Calculated properties

* α-cristobalite SiO2(101) with 4.9 single silanols per nm², reaction O-SiH2(NEt2)* → O-SiH3* + EtN=CHMe (β-hydride elimination; following O-H* + SiH2(NEt2)2 → O-SiH2(NEt2)* + HNEt2; the grafted Si is bonded to one O of the surface), 1.63 nm² cell: ωB97M-V//r2SCAN+rVV10 with a CCSD(T) cluster correction (remark: not checked against measurements; a lower path may exist) forward activation energy 3.01 eV, reverse activation energy from the adsorbed products 1.65 eV
* Si(100)-(2×1):Cl with one Cl on each dimer atom, etch step (*Si)2(*SiCl)GeCl + HCl(g) → (*Si)2GeCl2 + *SiHCl (HCl breaking the Ge-Si dimer bond; Ge in place of the reacting Si atom), in-plane supercell area: 1.18 nm2: r2SCAN+rVV10 (remark: this method missed its lab check on barriers; a lower path may exist) E_a from the adsorbed state 1.96 eV, E_TS relative to the separated reactants 1.78 eV, transition-state energy relative to the final state, E_TS − E_FS 1.50 eV